Calculated properties

Calculations on a Zn atom (bonded to 4 O at 1.89 to 2.09 Å) in InGaZnO4 (amorphous, low density, 4.75 g/cm³) (quenched sample no. 1, free of defects) with r2SCAN with semicore states (remark: such values missed their lab check; a learned potential made the glass) yield a zinc-67 quadrupolar coupling C_Q of 26.4 MHz.